Simulation summary

- Ga$_3$AlPSb$_3$ (No. 25): PET-OMAD-S (machine-learned potential) formation energy -0.2 eV atom⁻¹
- MgCdZn$_3$S$_5$ (No. 160): HSE calculated energy gap 2.8 eV
- Sn$_3$Pt$_2$S$_8$Se$_2$ (No. 156), -1.5% uniaxial deformation along [11$\bar{2}$0], cell otherwise fixed: PET-OMat-S+D3(BJ) (machine-learned potential) strain energy E$_s$ 2.151 meV per atom, uniaxial stress (tension positive) -2.275 GPa
- Li$_2$BaCdSb$_2$ (No. 12): AM05 (remark: doubtful: this method may have relaxed the cell to another structure than the given one) volume per atom 26 Å^3/atom
- Sn$_4$CdSeTe$_4$ (No. 160), with the lattice vectors of Sn$_4$GeSeTe$_4$: r2SCAN+rVV10 density of states within about 0.2 eV of the Fermi energy 0.116 states/eV per atom
- PdAu$_2$In (No. 216): HSE (remark: without LO-TO splitting) maximum zone-center phonon frequency (no LO-TO splitting) 142 cm-1
- CaSc$_2$HfO$_6$ (No. 148): GGA-PBEsol volume per atom 14 Å^3/atom
- Na$_2$MgCl$_4$ (No. 65): r2SCAN+D3(BJ) highest Gamma-point phonon wavenumber of the calculated cell 307.8 cm-1
- ZrAuZn (No. 194): r²SCAN ρλ along the c-axis 5.501 10⁻¹⁶ Ω m²
- AgScS$_2$ (No. 156): PET-OMAD-S (machine-learned potential) polycrystalline shear modulus in the Voigt-Reuss-Hill approximation 21.67 GPa, VRH-averaged elastic modulus E 59.36 GPa, elastic tensor component C$_{11}$ 109.3 GPa, elastic tensor component C$_{12}$ 49.70 GPa, elastic tensor component C$_{13}$ 61.54 GPa, elastic tensor component C$_{33}$ 122.1 GPa
- HfZrSi$_4$C$_6$ (No. 8): GGA-PBEsol (remark: without LO-TO splitting) maximum zone-center phonon frequency (no LO-TO splitting) 790 cm-1
- hexagonal close-packed Ru, +3% uniaxial deformation along [11$\bar{2}$0], cell otherwise fixed: rSCAN density of states within about 0.2 eV of the Fermi energy 0.802 states/eV per atom, avg. Fermi velocity v$_F$ 6.513 10⁵ m/s